AgSbHF5 (space group I4mm, #107)
functional: WC
orientationally averaged effective hole mass (harmonic average): 1.400 m_0